Ba2ZnAsBi [Ima2] was studied in PBE, where its volume equals 34.9 Å³/atom. Within PBEsol, Ta2S5 [Cmmm] (at a pressure of 3 GPa) is found to have a volume of 23.0 Å³/atom. Within rev-vdW-DF2, MoReS2Se2 [P-6m2] (ε_biax = +1% in the (0001) plane) is found to have a volume of 18.9 Å³/atom. Within PBE+D3(BJ), AlB3As4 [Imm2] is found to have a volume of 19.0 Å³/atom.